First-principles data

Task: estimate the AM05 result for a two-dimensional structure of HfSnSe<sub>2</sub>Te<sub>2</sub>.
Answer: DOS near E<sub>F</sub> (about ±0.2 eV) 0.260 states/eV per atom

Q: What does DFT (PBEsol) give for NbReGe2Si2 [Cm] (+1% biaxial strain in the (001) plane)?
A: The DOS near E<sub>F</sub> (about ±0.2 eV) is 0.260 states/eV per atom, the strain energy is 3.484 meV atom⁻¹ and the average in-plane stress (tensile positive) is 3.998 GPa.